reaction AlH2(N(CH3)3)* → AlH(N(CH3)3)* + H* on Al-terminated θ-CuAl2(001) by harmonic transition-state theory on RPBE//rev-vdW-DF2 (remark: the surface itself rearranges) => log10 of the forward rate constant in s⁻¹ (200 °C) 7.9, log10 of the forward rate constant in s⁻¹ (300 °C) 8.8, log10 of the forward rate constant in s⁻¹ (400 °C) 9.5, log10 of the backward rate constant in s⁻¹ (300 °C, per site at unit coverages) 9.8
LiTaO₃ (R3c), LiNbO₃-type phase, compressed in the [21̄1̄0] direction under uniaxial stress conditions by PBEsol (remark: not checked against measurements) => ideal compressive strength (first peak of the true stress) 24.1 GPa, engineering compressive strain at the peak stress 16 %
SiHCl3 adsorbed on Mo(321) by optB88-vdW//rev-vdW-DF2 (remark: the same calculation in rev-vdW-DF2 missed its lab check; some starts fell apart, so it may be short-lived) => adsorption energy (negative if bound) -0.92 eV, formation energy (against HCl(g), SiH4(g) and H2(g)) -3.41 eV
bixbyite In₂O₃, indium monovacancy, In site, CN = 6 (O), d_avg = 2.19 Å, M = 3 μB (q = +2), 2 μB (q = +1) by r²SCAN (remark: the same atoms are lower as another defect; the spin is unsure; one charge would lose its carrier to a band; such barriers missed their lab check, and real ones can be far lower) => classical capture barrier from the configuration-coordinate curves (electron capture at charge +2) 0.62 eV
the reaction SiH2Cl* → SiHCl* + H* on Co/Si-terminated CoSi(100) by harmonic transition-state theory on RPBE//rev-vdW-DF2 => log10 of the forward rate constant in s⁻¹ (200 °C) 11.2, log10 of the forward rate constant in s⁻¹ (300 °C) 11.6, log10 of the forward rate constant in s⁻¹ (400 °C) 12.0
clean Cu(111) surface, one impact of a neutral 25 eV Ne atom, normal impact on a slab at 0 K, aimed 0.1 Å away from the topmost Cu, with a top Cu atom 0.10 Å off the incident axis and another Cu, 2.1 Å deep, 1.36 Å off it, signed depth from the topmost host atom, negative outward by r2SCAN molecular dynamics (remark: the pseudopotentials make the closest collision's repulsion too low; one trajectory, not a mean) => distance from the projectile to its nearest atom (at 30.9 fs) 2.75 Å, distance from the projectile to its nearest atom (at 38.2 fs) 3.22 Å, distance from the projectile to its nearest atom (at 45.5 fs) 3.67 Å
α-cristobalite SiO2(101) with 4.9 Si-H per nm², etch step (*O)3SiH + HF(g) + HF(g) → (*O)3SiF + HF(g) + H2(g) (HF replacing H, with a second HF as the proton's relay), lateral cell size: 1.63 nm² by RPBE//r2SCAN+rVV10 (remark: r2SCAN+rVV10 missed its lab check on barriers) => activation barrier (from the adsorbed state) 1.51 eV, transition-state energy (relative to the separated reactants) 1.25 eV, reverse barrier (from the adsorbed products) 2.54 eV
Ta (Im3̄m), gallium on a lattice site by LAK + defect scattering theory => residual resistivity in the dilute limit 6.51 μΩ cm per at.%
wurtzite ZnO (P63mc), C on O's site, charge -1, spin 1/2, about C1 symmetry, nucleus: Zn with 1 C at 1.95 Å and 3 O at 1.98 to 2.04 Å, 1.95 Å from the atom with the most spin by HSE06 (remark: rough, as it's sensitive to the k-mesh; the isotropic part lacks core polarization) => principal ⁶⁷Zn hyperfine value (smallest in size) 21.0 MHz, principal ⁶⁷Zn hyperfine value (middle in size) 22.3 MHz, principal ⁶⁷Zn hyperfine value (largest in size) 38.1 MHz
Ti(NH)I₄ adsorbate on the N/Ti-terminated TiN(100) facet by rev-vdW-DF2 => net Bader charge on the adsorbate -1.20 e, work function change on adsorption (one adsorbate per 1.07 nm²) 2.22 eV, highest harmonic wavenumber of the adsorbate 3416 cm-1
gaseous Se(OH)(OEt), name: ethoxo(hydroxo)selenium by ωB97X-D3(BJ) => Hirshfeld charge on the Se atom 0.21 e, Hirshfeld charge on the hydroxo ligand -0.10 e, Hirshfeld charge on the ethoxo ligand -0.11 e
gaseous tris(dimethylamido)(methyl)tin (SnMe(NMe2)3), N atom (bonded to 2 C and Sn; one of 3 alike), isolated molecule by r2SCAN ΔSCF on r2SCAN+rVV10 geometries => core-level N 1s binding energy (from the vacuum level, calibrated to one measured line) 403.24 eV, core-level N 1s binding-energy shift (relative to N bonded to 3 H in gaseous NH3) -2.28 eV, initial-state part of the N 1s shift (relative to N bonded to 3 H in gaseous NH3) -0.05 eV, final-state (screening) part of the N 1s shift (relative to N bonded to 3 H in gaseous NH3) -2.23 eV
Si(100)-(2×1), with one H on each dimer atom, etch step (*Si)2(*SiH)SiH + H2O(g) + H2O(g) → (*Si)2(*SiH)Si(OH) + H2(g) + H2O(g) (H2O replacing H, with a second H2O as the proton's relay), 1.18 nm² cell by rev-vdW-DF2//r2SCAN+rVV10 (remark: r2SCAN+rVV10 missed its lab check on barriers) => activation barrier (from the adsorbed state) 1.15 eV, transition-state energy (relative to the separated reactants) 0.59 eV, reverse barrier (from the adsorbed products) 1.62 eV, overall barrier (largest rise from any state to a later one, desorption included) 1.15 eV
w-AlN, lithium interstitial, Δμi = 0 for all elements, relative to the elemental phases by rev-vdW-DF2 with HSE06 band edges (remark: a lower state may be missing; not checked against measurements) => formation energy with Fermi level in mid gap 1.37 eV, most stable charge with Fermi level in mid gap 1 e
reaction SnCl₃(NiPr₂)(g) → SnCl₃(g) + NiPr₂(g) by r2SCAN-D4//ωB97X-D3(BJ) (remark: not checked against measurements) => bond dissociation energy at 0 K 2.19 eV
the gas-phase reaction WO2I → WO2 + I by rev-vdW-DF2//PBE0-D3(BJ) (remark: not checked against measurements) => reaction enthalpy at 298 K 318.8 kJ/mol